Formula & Symmetry & Case & Method & Remark & Energy relative to the ordered Pmmm structure [meV atom⁻¹] \\
\hline
VPdPt & Pmmn & - & RPA@r2SCAN & - & 0.989 \\
MgCd$_3$S$_3$Se & Pmm2 & - & HSE06 & - & -4.749 \\
W$_2$Mo$_4$AlGa & P1 & - & HSE06 & doubtful: it includes the strain energy of another functional's geometry & -1.178 \\
PbCd$_2$SnSe$_4$ & Pmm2 & - & r²SCAN & - & -23.90 \\
MgFePdPt & Pmma & Pmma order with 100% unlike pairs & TM & doubtful: it includes the strain energy of another functional's geometry & -5.418 \\